First-principles data

We ran PBEsol on Ru substituting for Al at the coincidence interface of Al3Sc(111) with Ru(0001) (one solute atom per 0.87 nm², matched at 3:13 surface cells, rotated by 16.1°, Ru strained by 2.7% and 2.7%) (remark: not checked against measurements; an idealized interface, with no sites tried inside the Ru) and found that its E_seg,min (from a substitutional site in bulk Al3Sc, negative if bound) is 0.07 eV.